DFT results

According to r²SCAN+rVV10 with HSE06 band edges, Cmcm V2B3(010) on Ibam Ba2ZnAs2(010) (remark: this method failed a lab check: a barrier's change between two metals on one substrate) has a Schottky barrier to the conduction band of 0.0622 eV and a Schottky barrier to the valence band of 1.05 eV. At the an estimate of the branch point (r²SCAN) level, Zn2SiO4 (I-42d) shows an E_BP − E_VBM of 3.37 eV. According to r²SCAN+rVV10 with HSE06 band edges, rhombohedral Ba3Nb2O8(0001) covered by hexagonal Tb(0001) (remark: this method failed a lab check: a barrier's change between two metals on one substrate; 4f levels left out) has a Schottky barrier to the conduction band of 1.60 eV and a Schottky barrier to the valence band of 4.59 eV. At the r2SCAN meta-GGA level, HfTaN3 (Pnma, #62) shows a formation enthalpy of -1.49 eV per atom. According to r²SCAN+rVV10, cation-ordered rock-salt Li3NbO4(110) on a rhombohedral Sr2NBr(10-14) substrate has an ideal work of separation (W_sep) of 0.761 J m-2, a shortest nearest-neighbor distance across the interface of 2.06 Å and an interface dipole of 0.431 eV. At the r2SCAN meta-GGA level, δ-TiN shows an in-plane strain for the best match to the AlN(0001) substrate without symmetry breaking of 3.8 %, a smallest commensurate supercell area on AlN(0001) with strain ≤ 2% of 100 Å², an in-plane strain for the best simple symmetry-conserving match to (0001)-oriented AlN of 3.8 % and a strain ε at the optimal simple lattice match with AlN(0001) of 3.8 %. According to r2SCAN meta-GGA, La8Ir5Ag (I-4, #82) has a shear modulus G of 16 GPa and an elastic modulus (E) of 45 GPa. At the r²SCAN+rVV10 level, 3C-Ag(100) on a face-centered cubic Pt(100) substrate, coincidence cell 3 shows an ideal work of separation (W_sep) of 3.91 J m-2, a shortest nearest-neighbor distance across the interface of 2.86 Å and a contact potential difference (CPD) of -1.53 eV. At the r²SCAN+rVV10 with HSE06 band edges level, high-temperature hexagonal BaAl2O4(0001) grown on trigonal La2O3(0001) shows a VBM of BaAl2O4 relative to La2O3 of -0.989 eV and a CBM of BaAl2O4 relative to La2O3 of -0.629 eV. At the r²SCAN+rVV10 level, cubic BAs(110) on an orthorhombic CaZrO3(001) substrate shows an ideal work of separation (W_sep) of 1.79 J m-2, a shortest nearest-neighbor distance across the interface of 1.44 Å and an interface dipole of 2.62 eV. According to r²SCAN+rVV10, tetragonal MoO2(001) on a cubic GeTe(100) substrate, coincidence cell 2 has a shortest nearest-neighbor distance across the interface of 2.69 Å and an interface dipole of -0.452 eV. According to r²SCAN+rVV10 with HSE06 band edges, NaCl-type KH(110) grown on tetragonal CuGaSe2(110) has a VBM of KH relative to CuGaSe2 of -2.32 eV and a CBM of KH relative to CuGaSe2 of 0.822 eV. At the r²SCAN+rVV10 level, trigonal La2O2Se(0001) on a hexagonal MoS2(0001) substrate, coincidence cell 2 shows an ideal work of separation (W_sep) of 0.407 J m-2, a shortest nearest-neighbor distance across the interface of 2.92 Å and an interface dipole of -0.314 eV. At the r2SCAN meta-GGA level, monoclinic AlNbO4 (C2/m, #12) shows a K_0 of 193 GPa. At the r²SCAN+rVV10 with HSE06 band edges level, trigonal Li2CeP2(0001) grown on monoclinic V2O5(001) shows a VBM of Li2CeP2 relative to V2O5 of 2.15 eV and a CBM of Li2CeP2 relative to V2O5 of 0.757 eV. According to r²SCAN+rVV10, P63/mcm Sc5Si3(10-11) on P21/m TaS3(10-1) has an ideal work of separation (W_sep) of 2.21 J m-2, a shortest nearest-neighbor distance across the interface of 2.13 Å and a contact potential difference (CPD) of -1.59 eV. According to r²SCAN+rVV10 with HSE06 band edges, P21/m ZrSe3(101) on F-43m AlAs(110), fit 2 has a VBM of ZrSe3 relative to AlAs of 0.545 eV and a CBM of ZrSe3 relative to AlAs of -0.488 eV. According to r²SCAN+rVV10, tetragonal CuMnAs(110) on a trigonal CaO2H2(0001) substrate (remark: this method failed a lab check: work of separation) has an ideal work of separation (W_sep) of 0.461 J m-2. According to r2SCAN meta-GGA, the Rh2Si/BeTe(110) contact has an interface energy per unit area of 1.07 J m-2. At the r2SCAN meta-GGA level, the GaN–a-Ta0.7Sc0.3O1.6N0.4 interface (remark: a learned potential made the glass) shows an insulator density of 6.73 g/cc and an electronic contribution to the insulator's dielectric constant of 4.57. At the r2SCAN meta-GGA level, ScTa2C3 (P-3m1, #164) shows a calculated VBM–CBM gap of 0.00 eV. At the r²SCAN+rVV10 level, hexagonal Mo2GaC(0001) on a rhombohedral CrCl3(0001) substrate (remark: this method failed a lab check: work of separation) shows an ideal work of separation (W_sep) of 1.33 J m-2. At the a dielectric-dependent hybrid + SOC level, the β-Al0.5In0.25Ga1.25O3–β-Ga2O3 heterointerface, pseudomorphic on β-Al0.25In0.25Ga1.5O3(010) shows a CBM of β-Ga2O3 relative to β-Al0.5In0.25Ga1.25O3 of -0.246 eV, a calculated bandgap of β-Al0.5In0.25Ga1.25O3 of 5.11 eV and a calculated bandgap of β-Ga2O3 of 4.92 eV. According to r²SCAN+rVV10, cubic PdCu3(100) on a cubic CoAl(110) substrate has an ideal work of separation (W_sep) of 3.62 J m-2, a shortest nearest-neighbor distance across the interface of 2.38 Å and a contact potential difference (CPD) of -0.0717 eV.